At the DFT (r2SCAN) level, D022 NbAl<sub>3</sub> shows a density of states within about 0.4 eV of the Fermi level of 0.129 states/eV per atom. According to DFT-PBEsol, NiRu<sub>2</sub>Al<sub>3</sub> (P-3m1) has a density of states within about 0.4 eV of the Fermi level of 0.268 states/eV per atom, a shear modulus (Hill average) of 119.3 GPa, a Young's modulus (Hill average) of 299.8 GPa, a highest zone-centre vibration of the computed cell of 362.7 cm⁻¹, an energy of mixing from RuAl and NiAl in the Pm-3m structure of -57.78 meV/atom and a Poisson's ratio (Hill average) of 0.257.